Calculated properties

LDA gives BS2 (boron disulfide) (P21/c) a calculated largest gap near EF of 2.066 eV and a calculated energy of the lowest unoccupied state relative to the highest occupied state of 2.066 eV.

SevenNet-0 (machine-learned potential) predicts that V(Al)^0 (site 2 of 3) in Al4NiPt3Sr2 (P-4m2) (30-atom cell, from the pure elements) has a formation energy E_f of 1.94 eV.

PBEsol predicts that AlNbO7Sc2 (Cm) (remark: doubtful) has a CBM effective mass of 2.29 m0.

LDA predicts that a neutral N vacancy (site 2 of 7) in Y2Sc4InN7 (Imm2) (28-atom cell, from the pure elements) (remark: doubtful: it includes the strain energy of another functional's geometry) has a formation energy E_f of 2.67 eV.

HSE06 gives Ga substituting for Cd in MgCd2HgTe4 (Amm2) (1 in 8) (remark: doubtful: it includes the strain energy of another functional's geometry) a substitution energy E_sub of 1.23 eV.

HSE12s predicts that the (10-10) surface of Cu2Pt (P-3m1) (9.2 Å film) has a density of states within about 0.2 eV of the Fermi energy of 0.317 states/eV per atom.

r2SCAN predicts that a neutral B-on-Ga antisite in GaBNP (P3m1) (36-atom cell, from the pure elements) has a formation energy E_f of 1.12 eV.

PBEsol predicts that Ti2VZr (P4/mmm) has a lattice parameter a of 3.200 Å, a lattice parameter c of 6.638 Å, a theoretical density of 5.811 g/cm³, an average nearest-neighbor distance ⟨dNN⟩ of 2.732 Å and a mean nearest-neighbour (NN) distance of titanium for a coordination number of 13 of 2.929 Å.